compound	symmetry	case	method	remark	result
reaction Co(iPr-amd)* → Co(CH3CH(CH3)NC(CH2)NCH(CH3)CH3)* + H* on Co/Si-terminated CoSi2(110)	-	iPr-amd: N,N'-diisopropylacetamidinate	rev-vdW-DF2	this method missed its lab check; a much lower path may exist	energy barrier for the surface reaction from the adsorbed initial state 1.66 eV
a-InZnO (In:Zn = 1:1)	-	metal atom (of those within 4 Å) whose 1s level changes most at interstitial H (charge +1)	HSE06 ΔSCF on r²SCAN geometries	not checked against measurements; a learned potential made the glass; some sites aren't minima in HSE06; some sites include a lasting rearrangement of the glass	intersite spread in the chemical shift of the Zn 2p photoelectron binding energy (1σ, restricted to the 14 sites where that atom is Zn) 0.33 eV
Hf0.5Zr0.5O2:Zn (3.12 cat%) in the monoclinic P21/c phase with compensating V_O on 1.56% of sites	-	-2% biaxial strain relative to the polar phase's (111) plane, lowest-energy orientation for this phase, one Zr16Hf15ZnO63 SQS cell	HSE06 on r²SCAN+rVV10 geometries	not checked against measurements; the monoclinic phase is strongly distorted	top of the occupied states relative to that of the polar orthorhombic Pca2_1 film, anion-aligned -0.04 eV; CBM position referenced to the CBM of the polar Pca21 film, using anion alignment 0.20 eV
a shorted capacitor of polar (Pca21) Hf0.5Zr0.5O2 (001) between Cu(001) electrodes	-	8 cation planes thick, ordered alloy, fcc Cu strained to fit the film, abrupt single-domain model, polarization counted from cubic fluorite	LDA on r²SCAN+rVV10 geometries	the same calculation in r2SCAN+rVV10 missed its lab check; includes any change in the interface's bonding	n-type Schottky barrier for P away from the electrode relative to P toward it -0.32 eV
4H-SiC	-	P-S pair (P_Si–S_C), 4H polytype, charge +1, Cs symmetry, local vibrational mode: the 2nd highest of 3, mostly of atoms other than the defect's P, in a phonon gap	RPBE at r²SCAN's lattice	its lab check passed, but had no case like this	harmonic vibrational frequency 682 cm-1
H-Ge(100) surface (2×1, 1 H on each dimer atom)	-	etch step (*Ge)2(*GeH)GeBr + Br2(g) → (*Ge)2GeBr2 + *GeHBr (Br2 breaking the Ge-Ge dimer bond), computational cell spanning 1.28 nm² in the surface plane	HSE06-D3(BJ)//r²SCAN+rVV10	not checked against measurements	binding energy of the reactant to the surface (negative if bound) -0.49 eV; energy change on forming the product from the separated reactants -2.36 eV
interstitial H close to the a-Al2O3/(-201)-oriented β-Ga2O3 interface	-	0.2 Å into the β-Ga2O3 from interface 1, bonded to 1 O at charge +1, bonded to 3 Al at charge -1	r2SCAN	one site in one model; shallow levels aren't counted; includes a wider rearrangement of the stack	stable charge across the gap of β-Ga2O3 1 e
clean (-111)-oriented monoclinic ZrO2 surface	-	Cl atom (bonded to 2 Zr of the surface) of reacted PCl3 (split into Cl2P (on O and Zr) and Cl (on Zr)), 0.75 nm⁻² coverage	r²SCAN ΔSCF on r²SCAN+rVV10 geometries	not checked against measurements; other products may be lower	E_B(Cl 2p3/2) − E_B(Cl 2p3/2, Cl bonded to P in PCl3 gas) -3.13 eV; Cl 2p3/2 BE shift, initial-state part (reference: Cl bonded to P in gas-phase PCl3) -1.63 eV; core-hole screening part of the Cl 2p3/2 CLS relative to Cl bonded to P in an isolated PCl3 molecule -1.50 eV
•N≡Al3 dangling bond with an added F, near the interface of Al2O3 on Al0.25Ga0.75N(0001)	-	1.3 Å inside Al0.25Ga0.75N from interface 2, Al2O3/Al0.25Ga0.75N on the (000-1) N face	r2SCAN	one site in one model; the site was built around H, so may be tight; a lower structure may be missing; not checked against measurements	binding energy of F relative to a free F atom (positive if bound), charge state 0 before and after binding 2.41 eV; energy released on binding a free F atom when E_F lies at the top of the Al0.25Ga0.75N valence band 2.26 eV
bare RuO2(110)	-	ordered monolayer of the alcohol C4H10O (R-OH → RO* + H*, R = butyl, H* on a surface anion)	BEEF-vdW on rev-vdW-DF2 geometries	not checked against measurements; r2SCAN+rVV10's magnetism here may be an artefact; a small difference, which magnifies errors; at one density or more, without spin, though the layer may be magnetic	incremental reaction energy per added molecule (2.55 → 3.40 nm⁻², negative if exothermic) -0.9 eV
NbSi2	#180	aluminum impurity atoms dissolved, chemical-potential range limited by precipitation of the pure elements or by vacancies forming spontaneously, without other compounds as competing phases	optB86b-vdW on r²SCAN geometries	not checked against measurements	equilibrium activation energy for diffusion by the interstitial mechanism, relative to its most stable site (Nb-rich limit) 4.59 eV; equilibrium activation energy for diffusion by the interstitial mechanism, relative to its most stable site (Si-rich limit) 3.79 eV
cubic BAs	F-43m	Ru migration by the interstitial mechanism, path: the lowest for long-range travel, charge 0	r2SCAN	not checked against measurements	migration barrier at a hydrostatic volumetric strain of -1.5% 2.145 eV; migration barrier at a hydrostatic volumetric strain of +1.5% 1.988 eV; minimum hopping barrier among orientations at ε_biaxial = -2% in the (001) plane 2.069 eV; minimum hopping barrier among orientations at ε_biaxial = +2% in the (001) plane 1.817 eV; migration energy at -1% strain under uniaxial stress along [110], most favorable orientation 2.051 eV; migration energy at +1% strain under uniaxial stress along [110], most favorable orientation 1.957 eV